Calculated properties

According to r2SCAN, Cs3RbOs2O8 (space group P-3m1) has a largest sphere-integrated spin magnetic moment of 0.66 μB. According to r2SCAN, K2Y4Cu4Se9 (space group C2/m) has a C11 of 79.1 GPa, a C12 of 35.1 GPa, a C13 of 29.5 GPa, a C22 of 110 GPa, a C23 of 20.6 GPa and a C33 of 93.9 GPa. According to r2SCAN, Zr5Sn3Sb (space group P6_3/mcm) has an abs. cross section per particle volume (small sphere in water, 400–700 nm) of 13 μm²/μm³ and an abs. cross section per particle volume (small sphere in water, 700–1350 nm) of 5.1 μm²/μm³. At the r2SCAN level, Mg3Pd4Au (space group Pmmm) shows a mean interband ε″ (800–2500 nm) of 34. At the r2SCAN level, Ag9In2Bi (space group P4/mmm) shows a resistivity–mean free path product along the worst axis of 16.0 ×10⁻¹⁶ Ω m². According to r2SCAN, La21Mn8Sn7C12 (space group Fm-3m) has a L* value of 72, a redness (a*) of 3, a CIE 1976 b* coordinate of 3 and a C* value in CIELAB color space of 4. According to r2SCAN+rVV10, AgCu2ZrCl8 (space group P-1) has a ΔEf of -1.30 eV atom⁻¹. At the r2SCAN level, TaNb6Pt (space group Amm2) shows a DOS at EF with SOC of 0.59 per eV per atom and a cohesive energy Ec including the spin-orbit interaction of 6.58 eV atom⁻¹. According to r2SCAN, Sc2NiPt (space group P4/mmm) has a D(EF) of 0.60 per eV per atom. According to r2SCAN, TiIn2 (space group P4/mmm) has a size of the In NMR quadrupolar coupling CQ of 185 MHz and a highest ν_NQR(In) of 30.8 MHz. According to r2SCAN+rVV10, La2AgBi (space group P4/mmm) has a L* value of 72, a redness (a*) of 2, a CIE 1976 b* coordinate of 0.00 and a C* value in CIELAB color space of 2. At the r2SCAN+rVV10 level, CaC2O4N4H6 (space group P21/c) shows a hole effective mass along b of 3.5 m_0, a hole band mass in a direction inclined at 3° to [001] of 3.8 m_0 and an effective mass of holes at 3° to the bc-plane normal of 17 m_0. According to r2SCAN, Zr5Ge3Si (space group P63/mcm) has an ε′(633 nm) of 6.1 and an optical dielectric constant (imaginary part, 633 nm) of 23. According to r2SCAN, Au12In3Ga (space group P4/mmm) has an avg. Bader charge (Au) of -0.29 e, an avg. Bader charge (In) of 0.91 e and an avg. Bader charge (Ga) of 0.69 e. According to r2SCAN+rVV10, Ba3SbBO3 (space group P6_3/mmc) has a hole eff. mass (ab plane) of 4.5 m_0 and a hole eff. mass (c direction) of 0.27 m_0. At the r2SCAN level, Ta5Mn4Rh (space group P4/mmm) shows a calculated Eg of 0.00 eV. At the r2SCAN+SOC level, RbCdInCl6 (space group P312) shows a valence-band spin splitting Δv of 23 meV and a conduction band spin-splitting energy of 0.00 meV. At the r2SCAN level, Ag5Au2Ga2 (space group C2/m) shows a R at λ = 450 nm of 62 %, a R at λ = 550 nm of 76 %, a R at λ = 633 nm of 79 % and a R at λ = 650 nm of 79 %. According to r2SCAN+rVV10 shifted to the HSE06 gap, K3PaU2As6 (space group C2/m) has a static index of refraction (electronic only) of 3.19, an ε∞ of 10.2, a 589 nm refractive index of 3.67, an optical birefringence (λ → ∞) of 0.854, a refractive-index anisotropy at 589 nm of 1.124 and an energy at which direct absorption first reaches 1 per micrometre of 1.50 eV. At the r2SCAN level, Pt2O2F3 (space group C2/c) shows an average Bader volume of Pt of 13.4 Å3, an average Bader volume of O of 10.3 Å3 and an average Bader volume of F of 11.7 Å3. At the HSE06 level, Ac2TcO6 (space group P2_1/c) shows a maximum absolute local magnetic moment on Tc (atomic-sphere integration) of 0.52 μB. According to r2SCAN+rVV10, RbCaInTe3 (space group Cmcm) has a calculated smallest direct band-gap energy Eg,dir of 1.24 eV and a calculated fundamental gap including spin–orbit effects of 1.06 eV. According to r2SCAN, Ce6B2C3Br3 (space group P2/m) has a mean interband ε″ (800–2500 nm) of 15. According to r2SCAN, Mn5B6 (space group Cmmm) has a nearest-neighbour B–B distance of 1.72 Å and a Mn–B nearest-neighbor distance of 2.15 Å.